Calculated properties

With SOGGA, we obtain for a thin film exposing the (111) face of Y2FeGa6 (ca. 15 Å thick, in the ordered crystal's own setting) (remark: doubtful) a magnetic moment of 0.08 μB per atom.
With optB88-vdW, we obtain for the neutral point defect Co_Ge in Zr3Co4Ge2Si2 (Immm) (33-atom supercell, elemental reference states) (remark: doubtful: it includes the strain energy of another functional's geometry) a formation energy of 1.41 eV.
With DFT (PBEsol), we obtain for the (100) surface of Ba2SnBi2 (P4/mbm) (8.4 Å film) (remark: doubtful) a density of states within about 0.2 eV of the Fermi level of 0.545 states/eV per atom.
Calculations on a zinc dopant on a boron site (site 2 of 2) in strontium tetraborate (#31) (site fraction 1/16) with DFT (PBEsol) (remark: doubtful: the cell isn't fully relaxed) yield a substitution energy of 5.78 eV.
Calculations on a (001) film of YbPdZn (about 8 Å thick, with Ce for the outermost Yb) with DFT (PBEsol) yield a magnetic moment of 0.19 μB per atom.
Calculations on the point defect Al_Cr in NbWCrN3 (Cm) (1 out of 4) with DFT (PBEsol) yield a lattice constant a of 4.995 Å, a lattice constant b of 2.900 Å, a lattice constant c of 8.244 Å, a mean distance from the doped site to its 5 nearest neighbours of 2.037 Å and a change in volume per atom of -2.143 %.
Calculations on MnSbTe (P21/c) with r2SCAN meta-GGA yield a density of states within about 0.4 eV of the Fermi level of 0.594 states/eV per atom, a spin polarisation near the Fermi level of -19.88 % and a largest spin moment on one atom of 2.456 μB.
Calculations on the (010) face of MgCd4SeTe4 (Cm) (thickness t = 4.5 Å) with DFT (PBEsol) yield an electron affinity of 3.45 eV.
Calculations on the (110) face of CsCl-type CsH (thickness t = 15.8 Å) with DFT-LDA (remark: doubtful: it includes the strain energy of another functional's geometry) yield a surface energy of 0.25 J/m².
With rev-vdW-DF2, we obtain for a 2D sheet of SnSeTe (remark: doubtful) a work function of 5.56 eV.
Calculations on the neutral point defect V_B (3-fold site) in CaB2O4 (P1) (28-atom host supercell) with PBEsol+D3 (remark: doubtful) yield a calculated widest gap near the Fermi level of 2.854 eV.
Calculations on the point defect Mo_Sn in Cu3Sn (P63/mmc) (1 out of 6) with r²SCAN+rVV10 yield a density of states within about 0.4 eV of the Fermi level of 0.371 states/eV per atom.
Calculations on the neutral point defect V_Sr in SrCaIr2Si2 (P4mm) (24-atom supercell, elemental reference states) with HSE06 hybrid DFT (remark: doubtful: it includes the strain energy of another functional's geometry) yield a formation energy of 2.44 eV.
With DFT (PBEsol), we obtain for the point defect Ni_Rh in FeRhCo2 (I-4m2) (1 out of 8) a substitution energy of -0.25 eV.
Calculations on the point defect Bi_Ge (next to 5 Ge, 2 Nb and 3 Ta) in TaNb2Ge6 (C222) (4.17% Bi-doped) with r2SCAN meta-GGA yield a lattice constant a of 5.013 Å, a lattice constant b of 8.685 Å, a lattice constant c of 6.801 Å, a mean distance from the doped site to its 10 nearest neighbours of 2.902 Å and a change in volume per atom of 2.073 %.
Calculations on the (110) face of Sc4GeTe4 (C2/m) (thickness t = 7.6 Å) with PET-MAD-S 1.6 (machine-learned potential) yield a surface energy of 0.98 J/m².